Calculated properties

B2 NiAl in Pm-3m by r2SCAN, quasi-harmonic to first order -> mean linear thermal expansion coefficient at 300 K from r2SCAN 11.4 ppm/K, r2SCAN average linear TEC in the range 300–1000 K 12.4 ppm/K, average Grüneisen parameter at 300 K (r2SCAN) 1.86, thermal pressure coefficient αK_T at 300 K calculated with r²SCAN 5.87 MPa/K [observed: linear thermal expansion coefficient 15.3 10⁻⁶/K (mean up to 1000 C)]
NiSi₂ in Fm3̄m, #225 by r2SCAN, quasi-harmonic to first order -> mean linear thermal expansion coefficient at 300 K from r2SCAN 9.9 ppm/K, r2SCAN average linear TEC in the range 300–1000 K 11.1 ppm/K, average Grüneisen parameter at 300 K (r2SCAN) 1.72, thermal pressure coefficient αK_T at 300 K calculated with r²SCAN 4.68 MPa/K [observed: linear thermal expansion coefficient 12.06 10⁻⁶/K]